gas-phase EI fragmentation AsH2(SH) + e⁻ → [AsH(SH)]⁺ + H + 2e⁻ by PBE0-D3(BJ)//ωB97X-D3(BJ) (remark: not checked against measurements) -> Eth (thermochemical, 0 K) 10.88 eV